First-principles data

OFR2 gives RbNaMgCl4 (space group I4mm, No. 107) a hole mass (harmonic mean over directions) of 2.214 m_e. r2SCAN gives Ga4PAsSb2 (space group R3m, No. 160) (at p = 1.5 GPa) a volume of 24.5 Å³ per atom.